We ran r2SCAN meta-GGA on CuAg2SbTe4 in I-42m ([100] axis strained uniaxially by +1%) and found that its density of states within about 0.2 eV of the Fermi energy is 0.356 states/eV per atom, its energy difference ΔE with respect to the unstrained lattice is 0.241 meV/atom and its uniaxial stress (tension positive) is 0.242 GPa.

When rocksalt AlAs in Fm-3m is calculated with DFT-LDA, the density of states within about 0.2 eV of the Fermi energy is 0.412 states/eV per atom and the mean magnitude of the group velocity on the Fermi surface is 7.505 10⁵ m/s.

We ran HSE06 hybrid DFT on calcium gold arsenide (CaAuAs) in I4_1md and found that its density of states within about 0.2 eV of the Fermi energy is 0.194 states/eV per atom.

We ran MS-B86bl on Sr2PtZn in Amm2 and found that its density of states within about 0.2 eV of the Fermi energy is 0.556 states/eV per atom, its mean magnitude of the group velocity on the Fermi surface is 4.858 10⁵ m/s and its ΔE relative to R3m is 45.66 meV/atom.